{"formula": "low-density a-InGaZnO4 model with ρ = 5.24 g·cm⁻³", "case": "O atom (bonded to 1 Ga and 2 Zn; 2.76 Å from the defect) at an O vacancy (charge +2; the missing O was bonded to 1 In and 3 Zn; nearest metals In at 2.2 Å, Zn at 2.3 Å, Zn at 2.4 Å, Zn at 2.5 Å and Ga at 3.6 Å)", "xc": "LAK on r2SCAN geometries", "remark": "such values missed their lab check; a learned potential made the glass; includes a lasting rearrangement of the glass", "quadrupole coupling C_Q of ¹⁷O [MHz]": 5.70}